Computed values

Formula & Space group & Method & Result \\
\hline
LiSr$_{4}$Ag$_{3}$ & Pmm2, No. 25 & r²SCAN & shortest Li–Ag distance 2.80 Å; distance between nearest silver atoms 2.88 Å; shortest Sr–Ag distance 3.34 Å; shortest Li–Sr distance 3.37 Å \\
BaCaSi & P4/nmm, No. 129 & r²SCAN & shortest Ca–Si distance 3.06 Å; shortest Ba–Si distance 3.32 Å \\
TiTa$_{2}$Rh$_{3}$ & Cmmm, No. 65 & r²SCAN & shortest Ti–Rh distance 2.65 Å; shortest Ta–Rh distance 2.68 Å \\
Li4RaBi2 & R-3m & r²SCAN+rVV10 & shortest Li–Bi distance 2.84 Å; shortest Ra–Bi distance 3.74 Å \\
HoGa & Cmcm & r²SCAN & distance between nearest gallium atoms 2.58 Å; shortest Ho–Ga distance 3.02 Å \\
Zr6NiSe2 & P-62m & r²SCAN & shortest Zr–Ni distance 2.58 Å; shortest Zr–Se distance 2.87 Å \\
YCuAgSi$_{2}$ & I-4m2, No. 119 & r²SCAN & distance between nearest silicon atoms 2.31 Å; shortest Ag–Si distance 2.48 Å; shortest Cu–Si distance 2.48 Å; shortest Y–Si distance 3.09 Å \\
HoMg & Pm-3m & r²SCAN & shortest Ho–Mg distance 3.27 Å \\
MgCu$_{4}$P$_{2}$ & P4$_{2}$/mnm, No. 136 & r²SCAN & shortest Cu–P distance 2.28 Å; shortest Mg–P distance 2.76 Å \\
MnPd$_{6}$Ag$_{5}$ & Cmmm, No. 65 & r²SCAN & shortest Mn–Pd distance 2.75 Å; shortest Pd–Ag distance 2.76 Å \\
K$_{3}$Tl$_{3}$PbO$_{8}$ & R-3m, No. 166 & r²SCAN & shortest Pb–O distance 2.21 Å; shortest Tl–O distance 2.29 Å; shortest K–O distance 2.74 Å \\
La$_{2}$Ni$_{3}$Ga$_{4}$Al & P-4m2, No. 115 & r²SCAN & shortest Ni–Ga distance 2.44 Å; shortest Ga–Al distance 2.55 Å; shortest La–Ni distance 3.19 Å \\
lithium decahydro-closo-decaborate & P6$_{4}$22, No. 181 & r²SCAN & shortest B–H distance 1.20 Å; shortest Li–H distance 2.03 Å \\
BaLaS$_{2}$ & R-3m, No. 166 & r²SCAN+rVV10 & shortest La–S distance 2.95 Å; shortest Ba–S distance 3.15 Å \\
CaLa$_{12}$Ni$_{6}$ & Im-3, No. 204 & r²SCAN & distance between nearest nickel atoms 2.54 Å; shortest La–Ni distance 2.74 Å; shortest Ca–La distance 3.85 Å \\
BaCu$_{2}$(PO$_{4}$)$_{2}$·H$_{2}$O & P2$_{1}$2$_{1}$2$_{1}$, No. 19 & r²SCAN & shortest H–O distance 0.97 Å; shortest P–O distance 1.51 Å; shortest Cu–O distance 1.91 Å; shortest Ba–O distance 2.73 Å \\
K$_{2}$Cr$_{2}$PuS$_{6}$ & C2/m, No. 12 & r²SCAN & shortest Cr–S distance 2.44 Å; shortest Pu–S distance 2.68 Å; shortest K–S distance 3.12 Å \\
Np(BF$_{4}$)$_{3}$ & P6$_{3}$/m, No. 176 & r²SCAN+U & shortest B–F distance 1.33 Å; shortest Np–F distance 2.45 Å \\
NaOs$_{2}$O$_{2}$Cl$_{6}$ & Immm, No. 71 & r²SCAN+rVV10 & shortest Os–O distance 1.82 Å; shortest Os–Cl distance 2.34 Å; shortest Na–Cl distance 2.97 Å \\
orthorhombic TlCa$_{2}$N & Cmcm, #63 & r²SCAN & shortest Ca–N distance 2.36 Å; distance between nearest thallium atoms 3.04 Å \\
lithium tetrachlorocuprate & C2/m, No. 12 & r²SCAN+U & shortest Cu–Cl distance 2.30 Å; shortest Li–Cl distance 2.49 Å \\
LiPaNpO6 & P-31c & r²SCAN & shortest Np–O distance 2.06 Å; shortest Li–O distance 2.15 Å; shortest Pa–O distance 2.19 Å \\
BiAsO$_{3}$ & P2$_{1}$/c, No. 14 & r²SCAN & shortest As–O distance 1.75 Å; shortest Bi–O distance 2.14 Å \\
Hf2ZrGa4 & I4/mmm & r²SCAN & distance between nearest gallium atoms 2.57 Å; shortest Hf–Ga distance 2.81 Å; shortest Zr–Ga distance 2.87 Å \\